| crystal | system | method | remark | log10 of the backward rate constant in s⁻¹ (300 °C, per site at unit coverages) |
|---|---|---|---|---|
| the reaction MoF4* → MoF3* + F* on Mo(111) | - | harmonic transition-state theory on r²SCAN+rVV10//rev-vdW-DF2 | the same calculation in rev-vdW-DF2 missed its lab check on barriers; no saddle, as the path falls straight to the products; a reactant or product has no intact minimum | 5.2 |
| the reaction Ru(CH2CHCHCH2)(PhEt)* → Ru(cyclo[C(CH2CH2)CHCHCHCHCH])(CH2CHCHCH2)* + H* on Ru(10-15) | PhEt: ethylbenzene | harmonic transition-state theory on optB88-vdW//rev-vdW-DF2 | the same calculation in rev-vdW-DF2 missed its lab check on barriers; a bond is so stretched that an adsorbate may be little more than its pieces; DFT didn't follow the whole path; further bonds break past the saddle | -6.0 |
| the reaction SiI* + H* → HI* + Si* on Si-terminated tetragonal MoSi2(112) precovered with 7.3 Si per nm² | 1.24 nm² cell | harmonic transition-state theory on rev-vdW-DF2 | this method missed its lab check on clean surfaces' barriers; an adsorbed state may be short-lived; the surface itself rearranges; the layer rearranges into a lower form than its reference; the search may have missed a lower arrangement of the layer; only an estimate, as no saddle converged | 1.1 |